Calculated properties

tetragonal Cr$_2$TiO$_4$ (I4$_1$/amd, no. 141), at 600 kelvin
functional: r2SCAN+U
lattice thermal conductivity: 4.1 W/(m K)
isotopically pure lattice thermal conductivity: 4.1 W/(m K)
lattice thermal conductivity in 100 nm grains: 3.6 W/(m K)
lattice thermal diffusivity: 1.3 mm²/s
isochoric heat capacity: 3.11 MJ/(m³ K)
heat capacity weighted anharmonic linewidth percent of frequency: 4.3

cubic MgCr$_4$Se$_8$ (F$\bar{4}$3m, no. 216), at 600 kelvin
functional: DFT-r2SCAN
remark: metallic, and in good metals electrons carry most of the heat; the lattice part leaves out scattering by electrons, so may be too high
lattice thermal conductivity: 1.8 W/(m K)
isotopically pure lattice thermal conductivity: 1.8 W/(m K)
lattice thermal conductivity in 100 nm grains: 1.3 W/(m K)
lattice thermal diffusivity: 0.96 mm²/s
isochoric heat capacity: 1.85 MJ/(m³ K)
heat capacity weighted anharmonic linewidth percent of frequency: 4.1